Simulation summary

Q: What does HSE06 give for KICl2 [P63/mmc]?
A: The calculated minimum direct band gap is 2.65 eV.

Task: estimate the r2SCAN+U+rVV10 result for CsMnCrBr6 [R3, #146].
Answer: calculated minimum direct band gap 0.95 eV

Q: What does HSE06 give for AgI [Fm-3m]?
A: The calculated minimum direct band gap is 3.55 eV.
As measured, AgI (wurtzite, P63mc) has a band gap of 2.8 eV (300 K).

Task: estimate the HSE06 result for Y2Ge2O7 [P41212].
Answer: calculated minimum direct band gap 5.86 eV and crystal density 5.02 g/cc

Q: What does HSE06 give for BaPb2O3 [R-3m, #166]?
A: The calculated minimum direct band gap is 2.28 eV and the calculated band gap including spin-orbit coupling is 1.66 eV.

Q: What does HSE06 give for palladium tetrafluoride [Fdd2, #43]?
A: The calculated minimum direct band gap is 2.98 eV.

Q: What does r2SCAN give for NaCaBO3 [C2/c, #15]?
A: The calculated minimum direct band gap is 3.89 eV.

Q: What does HSE06 give for SnBrF [Pnma, #62]?
A: The calculated minimum direct band gap is 3.42 eV.